crystal; theory; remark; result
Al0.9Ta0.1O1.16N0.29/monolayer WS2 insulator-semiconductor interface; r2SCAN with hybrid band edges; "a learned potential made the glass; this method failed its lab check"; "CBO (Al0.9Ta0.1O1.16N0.29 − WS2) 1.602 eV; VBO (WS2 − Al0.9Ta0.1O1.16N0.29) 2.16 eV"
WGe2 in contact with GaN(10-10); r2SCAN with HSE06 band edges; this method failed its lab check; "Ec − EF at the interface 0.80 eV; EF − Ev at the interface 2.35 eV"